{"compound": "near-interfacial O_i defect in an a-HfO2/a-SiO2 stack", "system": "in a-HfO2, 1.3 Å from interface 1, nearest neighbours 3 Hf (q = +1) and 1 Hf + 1 Si (q = -2)", "method": "DFT-HSE06", "remark": "one site in one model; a metastable level; includes a wider rearrangement of the stack; not converged with the cell's size; its depth differs with its charge; this method missed its lab check", "-1/-2 CTL referenced to the VBM of amorphous HfO2 [eV]": 1.03, "energy from the -1/-2 transition level up to the amorphous HfO2 CBM [eV]": 4.52, "-1/-2 CTL referenced to the VBM of amorphous SiO2 [eV]": 1.85, "energy from the -1/-2 transition level up to the amorphous SiO2 CBM [eV]": 5.63}
{"compound": "near-interfacial O_i defect in an a-HfO2/a-Al2O3 stack", "system": "4.4 Å deep in the a-HfO2 layer measured from interface 2, with bonds to 1 Hf and 2 O when charged +2, and to 3 Hf when charged -2", "method": "TASK", "remark": "one site in one model; one charge is only metastable; the glass itself may hold the carrier; not converged with the cell's size; the same calculation in HSE06 missed its lab check", "-1/-2 CTL referenced to the VBM of amorphous HfO2 [eV]": -0.01}